Calculated properties

| Compound | Symmetry | Functional | Calculated least direct gap [eV] |
|---|---|---|---|
| Cs4In2S5 | P-1 | HSE06 | 3.28 |